DFT results

Experimentally, Al2SiO5 (P-1) has a thermal conductivity of 14.2 W/(m K) (kyanite, polycrystal, 298 K). Boltzmann equation in the hybrid HSE06 predicts that kyanite (Al2SiO5) (P-1) (temperature: 300) has an average lattice thermal conductivity at 300 K from the Boltzmann transport equation (HSE06) of 22.06 W/(m K), a κL along the lowest-κ direction at 300 K (HSE06, BTE) of 20.10 W/(m K), a HSE06 Boltzmann-transport lattice thermal conductivity anisotropy (highest/lowest direction) at 300 K of 1.26, an average phonon linewidth as a percentage of frequency at 300 K from a BTE calculation at the HSE06 level of 0.80 % and a κC/(κP + κC) at 300 K (phonon BTE, HSE06) of 3.92 %.

r2SCAN meta-GGA predicts that Sc8O7 (R-3m) has a magnetic moment of 0.00 Bohr magnetons per atom.

r2SCAN meta-GGA predicts that Bi3S4Cl (P21/m) has a density of 4.97 g/cm³, a ΔE vs. competing phases of 32 meV atom⁻¹ and a cohesive energy of 3.00 eV per atom.

r2SCAN meta-GGA predicts that ScSbSe (P4/nmm) has a density of 5.58 g/cm³, a ΔE vs. competing phases of 103 meV atom⁻¹, a cohesive energy of 4.27 eV per atom and a D(EF) of 0.40 per eV per atom.

HSE06 hybrid DFT predicts that GeSiB2As4O13 (P1) has a calculated direct band gap of 5.84 eV, a calculated Eg^SOC of 5.81 eV, a density of 2.55 g/cm³ and a ΔE vs. competing phases of 36 meV atom⁻¹.

vdW-DF3-opt2 gives Li6GeSbSe2 (I4/mmm) a magnetic moment of 0.00 Bohr magnetons per atom.

r2SCAN meta-GGA predicts that the (001) surface plane of Rh2SrSi2 (I4/mmm) has a surface energy γ of 1.10 J/m^2.

perturbation theory (r2SCAN) gives GaPON2 (P21) (temperature: 300, bands: hse06, carriers: electrons, doping: 19) an optical dielectric constant (AMSET input) of 3.5.